Computed values

compound, case, theory, remark, result
SiMe2(NMe2)2 adsorbed on bare GaAs(110), "coverage 0.74 per nm², intact", ωB97M-V//r2SCAN+rVV10, the same calculation in r2SCAN+rVV10 missed its lab check, E_ads (negative for stable adsorption) -1.28 eV
HBr adsorbed on GaN(0001) with 3/4 ML Cl (three Cl per four top Ga atoms), "coverage 0.95 × 10¹⁴ cm⁻², molecular state", RPBE-D3//r2SCAN+rVV10, not checked against measurements; the slab has an unscreened polarization field, E_ads (negative for stable adsorption) -0.19 eV
Ta(NtBu)(NEt2)3 adsorbed on bare bixbyite In2O3(111), "coverage 0.56 × 10¹⁴ cm⁻², molecular state", ωB97M-V//r2SCAN+rVV10, not checked against measurements, E_ads (negative for stable adsorption) -2.81 eV
atomic I adsorbed on Si-terminated tetragonal WSi2(112) precovered with 6.4 I per nm², simulation cell of 1.24 nm² in the surface plane, optB88-vdW//rev-vdW-DF2, the same calculation in rev-vdW-DF2 missed its lab check on clean surfaces; the surface itself rearranges, adsorption energy (negative values indicate binding) -2.11 eV; ΔE_ads relative to the clean surface (positive = weaker adsorption) 0.64 eV
Ru(dmbd)(CO)3 adsorbed on Ru(10-15) precovered with 5.9 CO per nm², "1.69 nm² cell, dmbd: 2,3-dimethylbutadiene", r2SCAN+rVV10//rev-vdW-DF2, the same calculation in rev-vdW-DF2 missed its lab check on clean surfaces, adsorption energy (negative values indicate binding) -5.19 eV
Zn(C2H5)(acac) on Pt(111), acac: acetylacetonate, optB88-vdW//rev-vdW-DF2, "the same calculation in rev-vdW-DF2 missed its lab check; a bond is so stretched that an adsorbate may be little more than its pieces; a pose with a barely broken bond is lower; some starts fell apart, so it may be short-lived", "adsorption energy (negative values indicate binding) -2.47 eV; energy of formation from Zn(s), CH4(g), H2O(g) and H2(g) 4.31 eV"
SiCl4 adsorbate on the Si termination of NbSi2(10-12) with an existing CH3O adlayer (3.9 CH3O nm⁻²), simulation cell of 1.53 nm² in the surface plane, RPBE//rev-vdW-DF2, the same calculation in rev-vdW-DF2 missed its lab check on clean surfaces, adsorption energy (negative values indicate binding) 0.24 eV; ΔE_ads relative to the clean surface (positive = weaker adsorption) 0.02 eV
atom of chlorine bound to the silicon-terminated (111) face of CoSi2 already covered with 5.4 nitrogen atoms per square nanometer, simulation cell of 1.12 nm² in the surface plane, rev-vdW-DF2, this method missed its lab check on clean surfaces; the surface itself rearranges; the layer rearranges into a lower form than its reference; may include a further rebuilding of the surface; the layer is metastable, adsorption energy (negative values indicate binding) -3.32 eV; ΔE_ads relative to the clean surface (positive = weaker adsorption) -0.10 eV
(CH3)3CNH2 adsorbed on a Rh(111) slab already carrying 2.5 Me-amd per nm², "1.57 nm² cell, Me-amd: N,N'-dimethylacetamidinate", RPBE//rev-vdW-DF2, the same calculation in rev-vdW-DF2 missed its lab check on clean surfaces, adsorption energy (negative values indicate binding) 1.06 eV
atomic I adsorbed on Ni/Si-terminated NiSi(111) precovered with 1.3 iPr-amd per nm², "1.54 nm² cell, iPr-amd: N,N'-diisopropylacetamidinate", rev-vdW-DF2, "this method missed its lab check on clean surfaces; the layer rearranges into a higher form than its reference, and a lower one may exist", adsorption energy (negative values indicate binding) -2.59 eV
H2O/Ir(111) (methylcyclopentadienyl precoverage 1.9 nm⁻²), simulation cell of 1.61 nm² in the surface plane, optB88-vdW//rev-vdW-DF2, the same calculation in rev-vdW-DF2 missed its lab check on clean surfaces, adsorption energy (negative values indicate binding) -0.47 eV
Ru(EtCp)2 adsorbed on bare β-Ga2O3(010), "coverage 0.73 × 10¹⁴ cm⁻², molecular state", r2SCAN+rVV10, "not checked against measurements; the surface is metastable, as it has a lower form", E_ads (negative for stable adsorption) -1.67 eV